Simulation summary

Formula	Symmetry	Method	Result
HfPdAl	P-62c	r2SCAN	mean net atomic charge of Hf from Bader analysis 1.63 e; mean net atomic charge of Pd from Bader analysis -2.69 e; mean net atomic charge of Al from Bader analysis 1.06 e
PtSnTe4	P2/m	r2SCAN+rVV10	real part ε_1 of the complex permittivity for 633 nm light 0.85; imaginary part of the dielectric function at 633 nm 30